Simulation summary

DFT-r2SCAN run on hexagonal AuIn(10-10) (space group P6₃/mmc), 3.7 Å film finished: specific surface energy = 0.64 J m-2